Calculated properties

amorphous In-Zn-O with In:Zn = 1:2, 48 Zn atoms, sample 4, generated by quenching, no defect introduced by DFT-r2SCAN (remark: not checked against measurements; a learned potential made the glass) => standard deviation over atoms of the initial-state Zn 1s shift 0.26 eV, lowest initial-state Zn 1s binding-energy shift (relative to their mean) -0.56 eV, highest initial-state Zn 1s binding-energy shift (relative to their mean) 0.76 eV